DFT results

amorphous SiO2 with 4.1 OH per nm², C atom (in a molecule with no bond to the surface; bonded to 3 H and C; one of 2 alike) of intact adsorbed acetone, coverage 0.69 per nm² by PBEsol ΔSCF on r2SCAN+rVV10 geometries (remark: its lab check passed, but had no case like this; one small patch, and a learned potential made the glass; the surface is metastable, as it has a lower form; at best metastable, as a reacted form is lower) → BE(C 1s) relative to E_vac of the surface prior to adsorption (single-line experimental calibration) 290.99 eV